Simulation summary

Compound	Symmetry	Case	Method	Result
Mg2PtGaO6	R3	Cd dopant on a Ga site, substituted fraction x = 1/4	BLYP	density of states within about 0.4 eV of the Fermi level 0.471 states/eV per atom
TaWSi4	P4/mmm	(110) surface, 4.6 Å film	r2SCAN+SOC	surface energy 2.2 J/m²
ScNi4Au	F-43m	Zn dopant on a Ni site, dopant: Zn, 6.25%	r²SCAN	lattice constant a 6.776 Å; mean distance from the doped site to its 6 nearest neighbours 2.416 Å; change in volume per atom 0.956 %
Ga5P4Sb	Cm	Sn dopant on a Ga site (site 3 of 5), substituted fraction x = 1/15	GGA-PBEsol	substitution energy 1.5 eV